formula, symmetry, system, method, remark, energy of formation [eV]
orthorhombic Al6P2As3Sb, Pmm2, "neutral point defect V_As (site 2 of 3), relative to the pure elements, supercell of 24 atoms", PBEsol+D3(BJ), doubtful: it includes the strain energy of another functional's geometry, 3.86
tetragonal Ga4AlSb5, I-4, "neutral point defect V_Sb (next to 4 Ga), relative to the pure elements, supercell of 30 atoms", GGA-PBEsol, doubtful, 2.92
cubic La6Al2O, Fm-3m, "neutral point defect V_Al, relative to the pure elements, supercell of 36 atoms", HSE, doubtful: it includes the strain energy of another functional's geometry, 2.77
cubic AgSnSb, F-43m, "neutral point defect V_Sb, relative to the pure elements, supercell of 24 atoms", GGA-PBEsol, -, 0.84
tetragonal TiMo5Ir2, P-4m2, "neutral point defect V_Ti, relative to the pure elements, supercell of 32 atoms", GGA-PBEsol, -, 3.52
InAlN2, Pmn21, "neutral N interstitial, 32-atom cell, from the pure elements", PET-OMat-S (machine-learned potential), -, 3.83
tetragonal NiNbO4, I41md, "neutral point defect V_Nb, relative to the pure elements, supercell of 36 atoms", r²SCAN+rVV10, -, 15.62
monoclinic LaPdBi2, C2/m, "neutral point defect La_i, relative to the pure elements, supercell of 32 atoms", MACE-MPA-0 (machine-learned potential), -, 0.04
TiV2Cr, P4/mmm, "neutral V-on-Cr antisite, 32-atom cell, from the pure elements", HSE, doubtful: it includes the strain energy of another functional's geometry, -0.81
trigonal HgZn2Se2Te, P3m1, "neutral point defect V_Zn (next to 1 Se and 3 Te), relative to the pure elements, supercell of 24 atoms", vdW-DF-C09, doubtful: it includes the strain energy of another functional's geometry, 1.88
Hf2STe3, C2/m, "neutral Hf vacancy (8-fold site), 36-atom cell, from the pure elements", BEEF-vdW, doubtful: it includes the strain energy of another functional's geometry, 4.20
monoclinic Eu2SO6, C2/c, "neutral point defect V_O (site 3 of 3), relative to the pure elements, supercell of 36 atoms", r²SCAN, -, 1.90
triclinic Cd5Zn2STe6, P1, "neutral point defect V_Cd (site 4 of 5), relative to the pure elements, supercell of 28 atoms", r²SCAN, -, 2.80
orthorhombic BaLaAuTe3, Cmcm, "neutral point defect V_Au, relative to the pure elements, supercell of 36 atoms", HSE, doubtful: it includes the strain energy of another functional's geometry, 1.27
rhombohedral InGa3Al3N7, R3m, "neutral point defect V_Ga (site 2 of 3), relative to the pure elements, supercell of 42 atoms", PET-OMat-S (machine-learned potential), -, 7.07
trigonal Mo3S3Se2Te, P3m1, "neutral point defect V_Mo (next to 6 S), relative to the pure elements, supercell of 36 atoms", r²SCAN+D3(BJ), -, 6.65
monoclinic IrGe2, C2/m, "neutral point defect V_Ge (site 3 of 3), 36-atom simulation cell, Ge-rich chemical potentials", HSE, doubtful: it includes the strain energy of another functional's geometry, 2.23
Heusler ScAg2In, -, "neutral point defect In_Ag, relative to the pure elements, supercell of 64 atoms", r²SCAN, doubtful, 0.14
hexagonal Ti4GeC2P, P-6m2, "neutral point defect P_Ge, relative to the pure elements, supercell of 32 atoms", HSE, doubtful: it includes the strain energy of another functional's geometry, -0.17
monoclinic In5P3Sb2, C2, "neutral point defect Sb_P (site 1 of 2), relative to the pure elements, supercell of 30 atoms", HSE, doubtful: it includes the strain energy of another functional's geometry, 0.33
trigonal Mo3VS5Se3, P3m1, "neutral point defect Vac_Se (site 2 of 3), relative to the pure elements, supercell of 36 atoms", mBEEF, doubtful: it includes the strain energy of another functional's geometry, 2.38
tetragonal Pt4Ag5, I4/mmm, "neutral point defect Ag_Pt, 27-atom simulation cell, Ag-rich chemical potentials", HSE, doubtful: it includes the strain energy of another functional's geometry, -0.15
tetragonal SrPdSn3, I4mm, "neutral point defect Sn_Pd, relative to the pure elements, supercell of 25 atoms", GGA-PBEsol, -, 2.46
Nb2V5Mo5, C2/m, "neutral Mo-on-Nb antisite, 36-atom cell, from the pure elements", HSE, doubtful: it includes the strain energy of another functional's geometry, -0.20